Calculated properties

YNi3Si in P4mm / r²SCAN / Bader volume averaged over Y sites: 14.2 Å3 / Bader volume averaged over Ni sites: 14.7 Å3 / Bader volume averaged over Si sites: 14.0 Å3
Mn3Si in I4/mmm / r²SCAN / logarithmic derivative of the magnetic moment with respect to volume: 1.13 / modulus of hydrostatic compression: 150 GPa
PbIr2O6 in P-31m / r²SCAN / Pb 6s orbital occupancy per atom: 1.8 / mean energy of the filled lead 6s states measured from the Fermi level: -6.30 eV / Pb 6p orbital occupancy per atom: 0.8 / mean energy of the filled lead 6p states measured from the Fermi level: -4.65 eV / Ir 5d orbital occupancy per atom: 6.4 / mean energy of the filled iridium 5d states measured from the Fermi level: -4.14 eV
LaZr₄S₈ in R3̄m, No. 166 / r²SCAN / C11: 135 GPa / C12: 30.7 GPa / C13: 31.5 GPa / C33: 75.1 GPa / C44: 30.5 GPa / C14: -12.2 GPa
Y2RuPdC in P4/mmm / r²SCAN / σ_abs/V for a small spherical nanoparticle in water at λ = 400–700 nm: 23 μm²/μm³ / σ_abs/V for a small spherical nanoparticle in water at λ = 700–1350 nm: 8.1 μm²/μm³
HfTiSbAs in P3̄m1, No. 164 / r²SCAN / ε″ (interband, 0.5 eV): 53 / ε″ (interband, 0.75 eV): 41 / ε″ (interband, 1 eV): 34 / ε″ (interband, 1.25 eV): 26 / ε″ (interband, 1.5 eV): 20 / ε″ (interband, 2 eV): 19
Sr₄CoHfO₈ in Cmmm, No. 65 / r2SCAN+U / Bader volume averaged over Sr sites: 16.4 Å3 / Bader volume averaged over Co sites: 6.6 Å3 / Bader volume averaged over Hf sites: 9.4 Å3 / Bader volume averaged over O sites: 13.8 Å3
Rb₂YAcSe₄ in P2/m, No. 10 / r2SCAN+rVV10 / me* along b: 0.53 m_0 / conduction-band effective mass at 2° from the a axis: 0.54 m_0 / effective mass of electrons at an angle of 2° to the normal of the ab plane: 0.78 m_0
Li₅NbO₅ in C2/m, No. 12 / r²SCAN / Bader volume averaged over Li sites: 3.1 Å3 / Bader volume averaged over Nb sites: 8.7 Å3 / Bader volume averaged over O sites: 16.3 Å3
Sr(H₂S)(SH)₂ in Pmc2₁, No. 26 / r2SCAN+rVV10 shifted to the HSE06 gap / a-axis refractive index at 589 nm: 1.95 / b-axis refractive index at 589 nm: 2.03 / index of refraction for c-polarized light (589 nm): 1.88
Y₄GaS₃ in I4/mmm, No. 139 / r²SCAN / ωp: 3.23 eV / root-mean-square Fermi velocity: 6.34 ×10⁵ m/s / ρλ: 31.1 ×10⁻¹⁶ Ω m² / lowest plasma frequency ωp: 3.05 eV / maximum plasma energy ħω_p: 3.31 eV / ρλ product along the best axis: 29.9 ×10⁻¹⁶ Ω m²
Sn3Sb2As in I4/mmm / r2SCAN+rVV10 / Sn 5s orbital occupancy per atom: 1.6 / mean energy of the filled tin 5s states measured from the Fermi level: -6.86 eV / Sn 5p orbital occupancy per atom: 2.3 / Sb 5s orbital occupancy per atom: 1.6 / mean energy of the filled antimony 5s states measured from the Fermi level: -9.21 eV / Sb 5p orbital occupancy per atom: 3.3
C₁₃H₁₁NO₅ in P1̄, No. 2 / r2SCAN+rVV10 / ⟨q_Bader⟩(C): 0.38 e / ⟨q_Bader⟩(H): 0.24 e / ⟨q_Bader⟩(O): -1.25 e / ⟨q_Bader⟩(N): -1.37 e
Fe₂ZrI₈ in C2/m, No. 12 / HSE / maximum magnitude of the atomic-sphere moment μ(Fe): 3.56 μB
C₁₅H₁₂O₂S in P1̄, No. 2 / r2SCAN+rVV10 / C45: -1.0 GPa / C46: -0.5 GPa / C56: 0.9 GPa
CaMg2Zn in Cmcm / r²SCAN / ε″ (interband, 3 eV): 6.7 / ε″ (interband, 5 eV): 2.7
Cu₂MoO₄(SeO₃) in P2₁/c, No. 14 / r2SCAN+rVV10 / C46: -13.7 GPa
Ni7Pt2Cu in P-1 / r²SCAN / logarithmic derivative of the magnetic moment with respect to volume: 1.00 / modulus of hydrostatic compression: 197 GPa
BiMgSc2O6 in R3 / r²SCAN / B0: 151 GPa
Sb₂Se in Cmm2, No. 35 / r2SCAN+rVV10 / real dielectric function ε1(633 nm): -3.4 / absorptive part ε2 of the complex permittivity for 633 nm light: 26
La3LuCu2O8 in P4mm / r2SCAN+U / Bader volume averaged over La sites: 17.6 Å3 / Bader volume averaged over Lu sites: 12.2 Å3 / Bader volume averaged over Cu sites: 12.0 Å3 / Bader volume averaged over O sites: 12.8 Å3
TaV₂Sb in P4₂/mmc, No. 131 / r²SCAN / 450 nm reflectance: 57 % / 550 nm reflectance: 59 % / 633 nm reflectance: 59 % / 650 nm reflectance: 59 %
Mg2Ag3Zn4 in C2/m / r²SCAN / ωp: 7.37 eV / root-mean-square Fermi velocity: 11.6 ×10⁵ m/s / ρλ: 11.1 ×10⁻¹⁶ Ω m² / lowest plasma frequency ωp: 6.48 eV / maximum plasma energy ħω_p: 7.97 eV / ρλ product along the best axis: 9.81 ×10⁻¹⁶ Ω m²
Ag2Hf(BO3)2 in C2/m / r²SCAN / E_above_hull: 41 meV per atom / E_coh: 6.00 eV per atom / theoretical density: 6.58 g cm⁻³ / formation enthalpy with spin-orbit coupling: -2.218 eV per atom
SrPdGa₆ in P4/mmm, No. 123 / r²SCAN / width of the hyperbolic region: 0.00 eV / mean ε2 over 800–2500 nm (interband only, no Drude term): 34
Hf3GaC in Cmcm / r²SCAN / Bader volume averaged over Hf sites: 15.5 Å3 / Bader volume averaged over Ga sites: 23.9 Å3 / Bader volume averaged over C sites: 14.2 Å3
CaLaBr₄ in C2/c, No. 15 / r2SCAN+rVV10 / formation energy per atom: -2.17 eV per atom
Ba2Pt4AgZn3 in P-4m2 / r²SCAN / mean atomic volume: 20.9 Å^3/atom
ScHf₃Ir₄ in Pmmm, No. 47 / r²SCAN / σ_abs/V for a small spherical nanoparticle in water at λ = 400–700 nm: 14 μm²/μm³ / σ_abs/V for a small spherical nanoparticle in water at λ = 700–1350 nm: 5.8 μm²/μm³
Mg5AgIn8 in I-4 / r²SCAN / real dielectric function ε1(633 nm): -33 / absorptive part ε2 of the complex permittivity for 633 nm light: 25
Rb2SrPaS4 in P2/m / r2SCAN+rVV10 / valence band effective density of states Nv at 300 K: 5.7e+20 cm⁻³ / E(VB) − E(VB−1) in the spin channel of the valence-band maximum: 2.15 eV / separation of the valence-band edges of the two spin channels: 2.02 eV
ZnRhF₇ in Imma, No. 74 / r²SCAN / b-axis hole mass mh,b: 5.4 m_0